Simulation summary

Within DFT (PBEsol), NaBaHgBi [F-43m, no. 216] is found to have a heat of formation of -0.64 eV/atom.
Within PET-MAD-S 1.6 (machine-learned potential), BaAg2InSn [Imm2, no. 44] is found to have a heat of formation of -0.41 eV/atom.